Cu3Sc2AlO6 (C2/m, No. 12); HSE06 (remark: doubtful: it includes the strain energy of another functional's geometry); mixing enthalpy with respect to R-3m CuAlO2 and R-3m CuScO2 32.61 meV per atom
Cu3ScAl2O6 (C2/m, No. 12); PBE0 (remark: doubtful: it includes the strain energy of another functional's geometry); mixing enthalpy with respect to R-3m CuAlO2 and R-3m CuScO2 35.85 meV per atom